Simulation summary

| Crystal | Symmetry | Functional | Remark | Result |
|---|---|---|---|---|
| FeNi7 | Fm-3m | r2SCAN+DMFT at 600 K with a fixed double counting | sensitive to the assumed scattering | DMFT power factor in the paramagnetic state at 600 K 10.3 μW/(cm K²) |
| MnPd7 | Fm-3m | r2SCAN+DMFT at 600 K with a fixed double counting | with mostly assumed scattering | DMFT power factor in the paramagnetic state at 600 K 38.0 μW/(cm K²); paramagnetic-state electron thermal conductivity at 600 K from dynamical mean-field theory 68.2 W/m·K |